First-principles data

Within r2SCAN, a neutral Sb-on-Y antisite (next to 1 Ge, 2 Sb and 3 Se) in Y6Ge2SbSe3 in P-1 (36-atom cell) is found to have an electronic DOS in a window of about ±0.4 eV centered on the Fermi energy of 0.210 states/eV per atom.
Within MACE-MPA-0 (machine-learned potential), In substituting for Pd in Co3PdN in Pm-3m (1 in 8) is found to have a substitution energy of 0.32 eV.